formula & case & theory & remark & initial-state Ga 1s binding-energy shift (relative to its element's mean in the defect-free film) [eV] & initial-state Ga 1s binding-energy shift (relative to the same atom without the defect) [eV] \\
\hline
amorphous InGaZnO4 of low density (4.75 g/cm³) & Ga atom (bonded to 4 O; 3.42 Å from the defect) at an O vacancy (charge +2; the missing O was bonded to 1 In, 1 Ga and 1 Zn; nearest metals Ga at 2.1 Å, In at 2.5 Å, Zn at 2.5 Å, In at 3.3 Å and Ga at 3.4 Å) & r2SCAN meta-GGA & not checked against measurements; a learned potential made the glass; without the cell's charged background, about 0.2 eV higher per unit of positive charge; with the core hole its sign may differ & -0.01 & -0.08 \\